[LAK on r²SCAN geometries] amorphous InGaZnO4 of low density (5.53 g/cm³), In atom (neighbours O at 2.10, 2.15, 2.26 and 2.49 Å; H at 2.44 Å; nearest metal Zn at 2.72 Å; 2.27 Å from the defect) with the most spin in its sphere at an O vacancy holding one H (charge 0; as H on metal; the missing O was bonded to 1 In, 1 Ga and 1 Zn; nearest metals Ga at 1.7 Å, Zn at 2.2 Å, In at 2.3 Å, Ga at 2.8 Å and Ga at 3.3 Å) (remark: a learned potential made the glass; it may ionize in a larger cell; this form is never the stable one in HSE06): net s spin on the atom (in its PAW sphere) = 0.228 electrons, net p spin on the atom (in its PAW sphere) = 0.063 electrons, net d spin on the atom (in its PAW sphere) = -0.005 electrons